DFT results

CsAuTe(001) in Pmma, No. 51, thickness t = 14.5 Å; PET-OMat-S (machine-learned potential); γ_surf 0.0 J m⁻²
La6ZnBi2(10-10) in P-62m, No. 189, thickness t = 15.0 Å; r2SCAN+D3(BJ); γ_surf 1.0 J m⁻²